Calculated properties

[r2SCAN meta-GGA] orthorhombic AgMgGaTe3 (C222_1, No. 20), neutral vacant silver site: change of the net moment by a vacancy = 0.00 μB
[r2SCAN+rVV10] orthorhombic CdAlBO4 (Pnma, No. 62), neutral vacant boron site: change of the net moment by a vacancy = 1 μB
[r2SCAN+U] tetragonal strontium nickel tungstate, neutral vacant tungsten site: change of the net moment by a vacancy = 0.00 μB
[r2SCAN meta-GGA] Nb2AlC MAX phase (P6_3/mmc, No. 194), neutral vacant carbon site: change of the net moment by a vacancy = 0.00 μB